Calculated properties

Experiment gives TaP (I41md) at ambient pressure a density of 11.143 g/cm³ (X-ray). TaP (P-6m2) (pressure: 10 GPa) was studied in DFT (PBE), where its lattice parameter a equals 3.254 Å, its length of lattice vector c equals 3.312 Å, its crystallographic density D_x equals 11.59 g/cm3, its mean nearest-neighbour distance equals 2.504 Å and its average distance from the Ta site to its 6 nearest neighbors equals 2.504 Å.